* zirconium(IV) carbide (Fm-3m), vacancy-assisted chromium migration, on Zr's site, paired with a vacancy of Zr: DFT-r2SCAN (remark: this method missed its lab check; a lower path may be missing) activation energy of diffusion at a fixed vacancy concentration 3.70 eV
* MoC (P-6m2), Re migration by the vacancy mechanism, on Mo's site, paired with a vacancy of Mo: optB86b-vdW on r²SCAN geometries (remark: the same calculation in r2SCAN missed its lab check; a structure wasn't relaxed in its final electronic state) activation energy of diffusion at a fixed vacancy concentration 3.27 eV
* nickel disilicide (Fm-3m), vacancy-assisted copper migration, on Ni's site, paired with a vacancy of Ni: DFT-r2SCAN (remark: this method missed its lab check; an upper bound) activation energy of diffusion at a fixed vacancy concentration 3.30 eV
* ZrSi2 (Cmcm), Sn migration by the vacancy mechanism, on Si's site, paired with a vacancy of Si, axes c < a < b: optB86b-vdW on r²SCAN geometries (remark: the same calculation in r2SCAN missed its lab check) activation energy of diffusion at a fixed vacancy concentration 0.85 eV
* moly disilicide (I4/mmm), vacancy-assisted rhodium migration, on Mo's site, paired with a vacancy of Mo: RPBE on r²SCAN geometries (remark: the same calculation in r2SCAN missed its lab check; may not be converged with the cell's size; an upper bound) activation energy of diffusion at a fixed vacancy concentration 5.41 eV
* tantalum(III) nitride (P-6m2), vacancy-assisted hafnium migration, on Ta's site, paired with a vacancy of Ta: PBEsol on r²SCAN geometries (remark: the same calculation in r2SCAN missed its lab check) activation energy of diffusion at a fixed vacancy concentration 3.55 eV
* nickel monoaluminide (Pm-3m), vacancy-assisted bismuth migration, starting from Bi on Ni's site and a vacancy of Ni, whose lowest pair has Bi moved to Al's site: RPBE on r²SCAN geometries (remark: the same calculation in r2SCAN missed its lab check; may not be converged with the cell's size; an upper bound) activation energy of diffusion at a fixed vacancy concentration 1.60 eV
* hafnium(III) nitride (Fm-3m), vacancy-assisted chromium migration, on Hf's site, paired with a vacancy of Hf: RPBE on r²SCAN geometries (remark: the same calculation in r2SCAN missed its lab check) activation energy of diffusion at a fixed vacancy concentration 2.94 eV
* vanadium aluminium carbide (P63/mmc), vacancy-assisted sodium migration, on Al's site, paired with a vacancy of Al: RPBE on r²SCAN geometries (remark: the same calculation in r2SCAN missed its lab check) activation energy of diffusion at a fixed vacancy concentration 0.80 eV
* RhSi (Pnma), Zn migration by the vacancy mechanism, on Si's site, paired with a vacancy of Si, axes b < a < c: DFT-r2SCAN (remark: this method missed its lab check) activation energy of diffusion at a fixed vacancy concentration 0.61 eV
* cobalt disilicide (Fm-3m), vacancy-assisted zinc migration, on Si's site, paired with a vacancy of Si: PBEsol on r²SCAN geometries (remark: the same calculation in r2SCAN missed its lab check; a structure wasn't relaxed in its final electronic state; an upper bound) activation energy of diffusion at a fixed vacancy concentration 1.30 eV
* tungsten silicide (I4/mmm), vacancy-assisted germanium migration, on Si's site, paired with a vacancy of Si: DFT-r2SCAN (remark: this method missed its lab check; may not be converged with the cell's size) activation energy of diffusion at a fixed vacancy concentration 0.59 eV
* AlOs (Pm-3m), vacancy-assisted tungsten migration, starting from W on Os's site and a vacancy of Os, whose lowest pair has W moved to Al's site: PBEsol on r²SCAN geometries (remark: the same calculation in r2SCAN missed its lab check; may not be converged with the cell's size; an upper bound) activation energy of diffusion at a fixed vacancy concentration 2.70 eV
* tantalum diboride (P6/mmm), vacancy-assisted rhodium migration, on Ta's site, paired with a vacancy of Ta: PBEsol on r²SCAN geometries (remark: the same calculation in r2SCAN missed its lab check) activation energy of diffusion at a fixed vacancy concentration 4.92 eV
* NbC (Fm-3m), Zn migration by the vacancy mechanism, on Nb's site, paired with a vacancy of Nb: PBEsol on r²SCAN geometries (remark: the same calculation in r2SCAN missed its lab check; the ideal crystal is unstable in this method) activation energy of diffusion at a fixed vacancy concentration 4.49 eV
* tantalum heminitride (P-31m), vacancy-assisted osmium migration, on Ta's site, paired with a vacancy of Ta: PBEsol on r²SCAN geometries (remark: the same calculation in r2SCAN missed its lab check) activation energy of diffusion at a fixed vacancy concentration 2.94 eV
* ruthenium monosilicide (Pm-3m), vacancy-assisted indium migration, on Si's site, paired with a vacancy of Si: DFT-r2SCAN (remark: this method missed its lab check) activation energy of diffusion at a fixed vacancy concentration 2.39 eV
* Al3Ru2 (I4/mmm), vacancy-assisted zinc migration, on Ru's site, paired with a vacancy of Ru: DFT-r2SCAN (remark: this method missed its lab check; an upper bound) activation energy of diffusion at a fixed vacancy concentration 2.98 eV
* Al3Ni2 (P-3m1), vacancy-assisted zinc migration, on Al's site, paired with a vacancy of Al: RPBE on r²SCAN geometries (remark: the same calculation in r2SCAN missed its lab check; an upper bound) activation energy of diffusion at a fixed vacancy concentration 0.67 eV
* Al3Sc (Pm-3m), Hf migration by the vacancy mechanism, starting from Hf on Al's site and a vacancy of Al, whose lowest pair has Hf moved to Sc's site: PBEsol on r²SCAN geometries (remark: the same calculation in r2SCAN missed its lab check; an upper bound) activation energy of diffusion at a fixed vacancy concentration 1.01 eV
* tungsten monocarbide (P-6m2), vacancy-assisted indium migration, on C's site, paired with a vacancy of C: DFT-r2SCAN (remark: this method missed its lab check; an upper bound) activation energy of diffusion at a fixed vacancy concentration 2.85 eV
* niobium(III) nitride (P-6m2), vacancy-assisted gold migration, on Nb's site, paired with a vacancy of Nb: RPBE on r²SCAN geometries (remark: the same calculation in r2SCAN missed its lab check) activation energy of diffusion at a fixed vacancy concentration 2.15 eV
* tantalum(IV) carbide (Fm-3m), vacancy-assisted indium migration, on C's site, paired with a vacancy of C: RPBE on r²SCAN geometries (remark: the same calculation in r2SCAN missed its lab check) activation energy of diffusion at a fixed vacancy concentration 2.69 eV
* Ti2N (P42/mnm), Zr migration by the vacancy mechanism, on Ti's site, paired with a vacancy of Ti: DFT-r2SCAN (remark: this method missed its lab check) activation energy of diffusion at a fixed vacancy concentration 2.25 eV